Calculated properties

crystal & space group & case & functional & density of states within about 0.4 eV of the Fermi energy [states/eV per atom] \\
\hline
MgLa2Ge2 & P4/mbm & neutral Ge vacancy (V_Ge), 30-atom cell & DFT (PBEsol) & 0.491 \\